Calculated properties

Within r2SCAN+U, NiSnF$_{4}$ (P$\bar{1}$) (temperature: 60) is found to have a Γ$_{4ph}$/Γ$_{total}$ of heat-carrying phonons at 60 K (r2SCAN+U, BTE) of 10.0 % and a Λ$_{50}$ (r2SCAN+U phonon BTE, 60 K) of 127.9 nm.